| compound | case | functional | remark | result |
|---|---|---|---|---|
| a free-standing (010) film of 6 cation layers cut from polar orthorhombic (Pca21) ZrO2 | polar axis c, with 2 HCl taken up on each face per 27 Å² cell | r2SCAN+rVV10 | not checked against measurements | average Bader charge on the cations of cation plane 1, counting inwards from the surface (mean of the two sides) 2.63 e; average Bader charge on the cations of cation plane 2, counting inwards from the surface (mean of the two sides) 2.68 e; average Bader charge on the cations of cation plane 3, counting inwards from the surface (mean of the two sides) 2.68 e |
| unsupported 8-cation-layer HfO₂ (011) slab cleaved from the monoclinic P21/c phase | at -3% biaxial strain, bare | r2SCAN+rVV10 | not checked against measurements | average Bader charge on the cations of cation plane 1, counting inwards from the surface (mean of the two sides) 2.57 e; average Bader charge on the cations of cation plane 2, counting inwards from the surface (mean of the two sides) 2.61 e; average Bader charge on the cations of cation plane 3, counting inwards from the surface (mean of the two sides) 2.64 e; average Bader charge on the cations of cation plane 4, counting inwards from the surface (mean of the two sides) 2.64 e |
| vacuum-separated Hf₀.₅Zr₀.₅O₂ (001) slab containing 2 cation planes and constructed from the tetragonal structure (space group P42/nmc) | indexed on a 3.6 × 3.6 × 5.2 Å cell, Hf and Zr in alternate planes, bare, held to its symmetry | r2SCAN+rVV10 | not checked against measurements; keeps its phase only while its symmetry is held | average Bader charge on the cations of cation plane 1, counting inwards from the surface (mean of the two sides) 2.59 e |